DFT results

* Y6PdTe5 (space group C2/m): r2SCAN+rVV10 real dielectric function ε_1(633 nm) 2.3, imaginary part of the dielectric function at 633 nm 5.7
* CaPuO₂I (space group P2₁/m, no. 11): r2SCAN shifted to the HSE06 gap photon energy hν at the 1 per micron onset of direct absorption 3.05 eV, calculated optical absorption onset relative to E_g 0.05 eV, photon energy hν at the 10 per micron onset of direct absorption 3.11 eV, direct optical absorption coefficient α at λ = 589 nm 0.00 per μm, maximum theoretical PV efficiency for a 0.5-micrometer-thick absorber (direct absorption only) 4.1 %